Simulation summary

According to r²SCAN, an O atom (bonded to 2 Ga and 1 Zn; 3.55 Å from the defect) at interstitial H (charge -1; as H on metal; nearest metals Zn at 1.6 Å, In at 1.9 Å, Zn at 2.9 Å, In at 3.1 Å and Ga at 3.2 Å) in a-InGaZnO4 (cooling rate 270 K/ps) (remark: such values missed their lab check; a learned potential made the glass; usually not the lowest form at this charge; the sign means little, as η is near 1) has a ¹⁷O QCC (C_Q) of -3.73 MHz and an EFG asymmetry parameter η of 0.98.